First-principles data

crystal	symmetry	theory	remark	top optical phonon [cm-1]	experimental value
MoW$_{6}$Al	R$\bar{3}$m, no. 166	PET-OMat-S (machine-learned potential)	without LO-TO splitting	307	-
Fe$_{4}$Ni$_{2}$InGa	P$\bar{4}$m2, no. 115	MACE-MPA-0 (machine-learned potential)	without LO-TO splitting	252	-
YNb2Al4	I4/mmm	HSEsol	without LO-TO splitting	393	-
AgNaIn$_{2}$Te$_{4}$	I$\bar{4}$2m, no. 121	PET-OMat-S+D3(BJ) (machine-learned potential)	without LO-TO splitting	199	-
AuGaS$_{2}$	I$\bar{4}$2d, no. 122	DFT-r2SCAN	without LO-TO splitting	364	-
Ti$_{2}$Nb$_{5}$	R$\bar{3}$m, no. 166	MACE-MPA-0 (machine-learned potential)	without LO-TO splitting	220	-
Pb$_{4}$MgS$_{5}$	I4, no. 79	DFT-PBEsol	without LO-TO splitting	238	-
Au$_{6}$InSn	P$\bar{6}$m2, no. 187	PET-OMAD-S (machine-learned potential)	without LO-TO splitting	143	-
NiRhAl$_{2}$	Fm$\bar{3}$m, no. 225	AM05	without LO-TO splitting	347	-
4H-germanium	-	MACE-MPA-0 (machine-learned potential)	without LO-TO splitting	275	Ge (diamond type, Fd-3m): highest zone-centre phonon = 301 cm⁻¹ (Raman scattering)
NbVS$_{2}$Se$_{2}$	P$\bar{3}$m1, no. 164	r2SCAN+rVV10	without LO-TO splitting	404	-
Li2PtF6	Fm-3m	SevenNet-0+D3(BJ) (machine-learned potential)	without LO-TO splitting	609	-
Cr$_{3}$Rh$_{7}$	C2/m, no. 12	DFT-PBEsol	not the ground state; without LO-TO splitting	254	-
Zn$_{5}$CdS$_{2}$Se$_{4}$	P1, no. 1	PET-MAD-S 1.6 (machine-learned potential)	without LO-TO splitting	307	-
PtCu$_{15}$	P$\bar{6}$m2, no. 187	DFT-PBEsol	without LO-TO splitting	272	-
MgSc$_{2}$Fe	P4/mmm, no. 123	DFT-r2SCAN	without LO-TO splitting	288	-
MgZnPbTiO$_{6}$	R3, no. 146	PET-OMat-S (machine-learned potential)	without LO-TO splitting	651	-
RbBrF	I4/mmm	DFT-PBEsol	without LO-TO splitting	297	-
Sc$_{2}$InAgSe$_{4}$	P2/m, no. 10	PET-MAD-S 1.6 (machine-learned potential)	without LO-TO splitting	275	-
WC	Fm-3m	SevenNet-l3i5 (machine-learned potential)	without LO-TO splitting	148	-
C12H12N2Te2	P-1	rVV10	without LO-TO splitting	3115	-
Ca$_{2}$Ge$_{4}$Se$_{3}$S$_{3}$	P2/m, no. 10	DFT (LDA)	without LO-TO splitting	267	-
LuGaO$_{3}$	C2/m, no. 12	DFT-PBEsol	without LO-TO splitting	702	-
Ag9Pt	Pmmm	GFN1-xTB (tight binding)	without LO-TO splitting	161	-